First-principles data

Aluminum at the hafnium position (Al_Hf) in Sr2Hf3O8 (C2/m) (site 4h at 0 0.26 0.5) was studied in r2SCAN with HSE06 band edges (remark: further charges may be stable), where its emission width at 300 K (electron capture at charge 0) equals 0.77 eV.

Within r2SCAN with HSE06 band edges, a vacant aluminum site (Va_Al) in aluminium orthovanadate (C2/m) (remark: further charges may be stable) is found to have a transition level above valence band (+3/+2) of 0.79 eV, a transition level below conduction band (+3/+2) of 3.08 eV, a transition level above valence band (+2/+1) of 1.54 eV, a transition level below conduction band (+2/+1) of 2.33 eV, a transition level above valence band (+1/-3) of 1.67 eV and a transition level below conduction band (+1/-3) of 2.21 eV.

Within DFT (r2SCAN), a (011) slab of SrPtAuAl5 (Imm2) (Al termination above Au and, on the other side, Sr termination above Al and Pt) is found to have a mean surface energy of 1.36 J/m² and a mean tensile surface stress averaged over directions of 1.0 N/m.

Tantalum at the yttrium position (Ta_Y) in YAG (yttrium aluminium garnet) (Ia-3d) (in the growth that favours it most) was studied in r2SCAN with HSE06 band edges, where its formation energy with Fermi level in mid gap equals 0.10 eV.

A vacant selenium site (Va_Se) in Mg2OSe (Pmmn) was studied in r2SCAN with HSE06 band edges, where its transition level above valence band (+2/+1) equals 1.72 eV, its transition level below conduction band (+2/+1) equals 1.85 eV, its transition level above valence band (+1/0) equals 2.31 eV, its transition level below conduction band (+1/0) equals 1.26 eV, its transition level above valence band (0/-1) equals 3.56 eV and its transition level below conduction band (0/-1) equals 0.02 eV.

A vacant phosphorus site (Va_P) in BeSiAsP (Cc) was studied in r2SCAN with HSE06 band edges, where its unpaired electrons (charge +1) equals 0.00, its unpaired electrons (charge 0) equals 1 and its unpaired electrons (charge -1) equals 0.00.

Cl on O's site in Ba2OSe (Pmn21) was studied in hybrid DFT (HSE06), where its transition level above valence band (+1/0) equals 2.88 eV and its transition level below conduction band (+1/0) equals 0.02 eV.

Within hybrid DFT (HSE06), the (310) surface of Bi2GeO5 (Cmc21) (ending in O over O, from the bulk band edges) is found to have an ionization potential of 7.30 eV.

Within DFT (r2SCAN), a (101) slab of tristrontium aluminate (I4/mmm) (AlO termination above O, from the bulk band edges) is found to have an ionization potential of 4.33 eV.

Within DFT (r2SCAN), a random mixed crystal of Cu2Zn0.75Fe0.25SnS4 (I-42m) is found to have a mixing energy of -0.3 meV/atom, an interaction parameter of -0.013 eV per shared site, a net spin moment of 0.00 μB/atom, a density of 4.59 g/cm³ and a volume above Vegard's law of 0.0 %.

GaSiSe3 (P-31m) was studied in r2SCAN+rVV10, where its volume equals 23.1 Å³/atom.

F vacancy in SrZnAsF (P4/nmm) (in the growth that favours it most) was studied in r2SCAN with HSE06 band edges, where its formation energy with Fermi level at valence band top (charge +1) equals -0.02 eV and its formation energy with Fermi level at valence band top (charge 0) equals 1.43 eV.

Within r2SCAN with HSE06 band edges, Mg on Ga's site in In3GaO6 (Ia-3) (remark: further charges may be stable) is found to have a transition level above valence band (0/-1) of 0.80 eV and a transition level below conduction band (0/-1) of 1.94 eV.

The (011) surface of MnSO4 (Cmcm) (ending in 2 O over 2 O and S) was studied in r2SCAN+U, where its surface energy equals 0.52 J/m2.

Sr2CoIrSi2 (P-4m2) was studied in r2SCAN+rVV10, where its layer strain when freed equals 0.0 %, its layer spacing in the crystal equals 8.86 Å and its shortest contact between layers equals 4.46 Å.

Within r2SCAN with HSE06 band edges, fluorine at the oxygen position (F_O) in Mg2HfO4 (C2/m) (site 4i at 0.16 0 0.32) (remark: further charges may be stable) is found to have a unpaired electrons (charge +1) of 0.00 and a unpaired electrons (charge 0) of 1.

Within r2SCAN+rVV10, a (001) slab of C12H8CoN2O6 (C2/c) (C termination above HN, from the bulk band edges) is found to have an electron affinity of 4.10 eV.

Within r2SCAN with HSE06 band edges, Eu on Sr's site in SrSiO3 (Pm-3m) is found to have a transition level above valence band (+1/0) of 3.31 eV and a transition level below conduction band (+1/0) of 1.41 eV.

Within r2SCAN+U+rVV10, cobalt(II) fluorosulfate (P-3) is found to have a layer net moment of 3 μB per formula unit, a layer thickness between outermost nuclei of 6.21 Å, a layer strain when freed of -0.4 %, a layer spacing in the crystal of 6.66 Å and a shortest contact between layers of 2.90 Å.

Gadolinium at the titanium position (Gd_Ti) in Al4TiO8 (C2/m) was studied in r2SCAN with HSE06 band edges (remark: further charges may be stable), where its zero phonon line (electron capture at charge 0) equals 2.56 eV, its relaxation energy (electron capture at charge 0) equals 1.50 eV, its mean phonon energy (electron capture at charge 0) equals 69 meV, its lower bound on the Huang Rhys factor (electron capture at charge 0) equals 21.9, its classical barrier to nonradiative capture (electron capture at charge 0) equals 0.19 eV and its emission peak if radiative (electron capture at charge 0) equals 1.06 eV.

Within r2SCAN+rVV10, a (001) slab of vanadium(V) fluoride (Pnma) (a half layer of F termination above F) is found to have a tensile surface stress averaged over directions of 0.0 N/m.

Within DFT (r2SCAN), a neutral vacant terbium site (Va_Tb) in alpha-diterbium trisulfide (site 4c at 0.01 0.25 0.19, Tb-rich) is found to have a formation energy of 8.22 eV.

Aluminum at the tin position (Al_Sn) in tetragonal strontium tin oxide was studied in r2SCAN with HSE06 band edges (remark: further charges may be stable), where its zero phonon line (electron capture at charge 0) equals 2.28 eV, its relaxation energy (electron capture at charge 0) equals 1.01 eV, its mean phonon energy (electron capture at charge 0) equals 56 meV, its lower bound on the Huang Rhys factor (electron capture at charge 0) equals 18.1, its classical barrier to nonradiative capture (electron capture at charge 0) equals 0.39 eV and its emission peak if radiative (electron capture at charge 0) equals 1.26 eV.

Within r2SCAN with HSE06 band edges, europium at the calcium position (Eu_Ca) in calcium thiocyanate (C2/c) is found to have an emission width at 300 K (electron capture at charge +1) of 0.40 eV.

Within hybrid DFT (HSE06), MgSb2Te4 (R-3m) is found to have a calculated layer band gap of 1.18 eV.

Within DFT (r2SCAN), a (110) slab of half-Heusler TaRhSn (TaRhSn termination above TaRhSn) is found to have a surface energy of 2.19 J/m2.

Within DFT (r2SCAN), the (10-10) surface of NiMnSe2 (P-3m1) (ending in Se over NiMn, from the bulk band edges) is found to have an electron affinity of 5.20 eV.

A random mixed crystal of Pd1−xAux (x = 0.746) (Fm-3m) was studied in DFT (r2SCAN), where its volume equals 16.8 Å³/atom.

Mg3Al14O24 (Cm) was studied in DFT (r2SCAN), where its calculated band gap equals 5.40 eV.

Within r2SCAN+rVV10 on a learned potential's paths, vacancy-mediated indium self-diffusion in InSbS3 (Pnma) (ion charge: 3, path: the easiest) is found to have a migration barrier of 1.20 eV.

Within DD-RSH-CAM, platinum at a substitutional site (Pt_C) in diamond (carbon) is found to have a transition level above valence band (+2/+1) of 1.44 eV, a transition level below conduction band (+2/+1) of 4.14 eV, a transition level above valence band (+1/0) of 2.68 eV, a transition level below conduction band (+1/0) of 2.89 eV, a transition level above valence band (0/-1) of 4.15 eV and a transition level below conduction band (0/-1) of 1.42 eV.

Within r2SCAN on a learned potential's paths, Sc_i diffusion in Sc2CoSi2 (C2/m) (path: the easiest) is found to have a migration barrier of 0.38 eV.